Computed values

Within DFT-PBEsol, v_N (q = 0) (next to 3 Hf and 2 Mo) in HfMoN2 (P-6m2) (supercell size: 32 atoms, reference: pure elements) is found to have an E_form of 2.0 eV.
Within DFT-PBEsol, v_Pt (q = 0) in CoPt2Cu (Pmmm) (supercell size: 32 atoms, reference: pure elements) is found to have an E_form of 2.1 eV.
N_i (q = 0) in θ-TaN (P-6m2) (supercell of 36 atoms, under nitrogen-rich conditions) was studied in PET-MAD-S 1.6 (machine-learned potential), where its E_form equals 4.1 eV.
V_Sb (q = 0) in cubic GaSb (supercell of 32 atoms, under gallium-rich conditions) was studied in DFT-PBEsol (remark: doubtful), where its E_form equals 2.4 eV.
V_Se (q = 0) in Zn3S2Se (I-4m2) ((001) biaxial strain ε = -1.5%, 30-atom cell, relative to the pure elements) was studied in SevenNet-0+D3(BJ) (machine-learned potential), where its E_form equals 3.6 eV.
V_S (q = 0) in WS2 (P6_3/mmc) (supercell of 24 atoms, under sulfur-rich conditions) was studied in PBE+D3(BJ), where its E_form equals 3.5 eV.
A neutral Hf vacancy in Hf2Ge (I4/mcm) (24-atom cell, Hf-rich) was studied in DFT-PBEsol, where its E_form equals 4.2 eV.
A neutral In vacancy in GaInAsSb (R3m) (28-atom cell, from the pure elements) was studied in MACE-MPA-0 (machine-learned potential), where its E_form equals 1.6 eV.